Computed values

monoclinic HgLi₂S₃SeSi [Cm, #8] / evGW0@PBEsol / calculated bandgap energy 2.9 eV